{"formula": "LaNiCuSn2", "sg": "#129", "xc": "r2SCAN", "Im ε_inter at ħω = 0.5 eV": 71, "Im ε_inter at ħω = 0.75 eV": 32, "Im ε_inter at ħω = 1 eV": 20, "Im ε_inter at ħω = 1.25 eV": 24, "Im ε_inter at ħω = 1.5 eV": 22, "Im ε_inter at ħω = 2 eV": 15}
{"formula": "CaYRu2Si2", "sg": "P4mm", "xc": "r2SCAN", "volume-normalized absorption cross section of a small nanosphere in water (400–700 nm) [μm²/μm³]": 18, "volume-normalized absorption cross section of a small nanosphere in water (700–1350 nm) [μm²/μm³]": 5.8}
{"formula": "MgAgZn3", "sg": "#11", "xc": "r2SCAN", "C11 [GPa]": 96.0, "C12 [GPa]": 56.4, "C13 [GPa]": 71.6, "C22 [GPa]": 144, "C23 [GPa]": 48.1, "C33 [GPa]": 122}
{"formula": "Nb3FeB7", "sg": "#63", "xc": "r2SCAN", "volume-normalized absorption cross section of a small nanosphere in water (400–700 nm) [μm²/μm³]": 15, "volume-normalized absorption cross section of a small nanosphere in water (700–1350 nm) [μm²/μm³]": 3.4}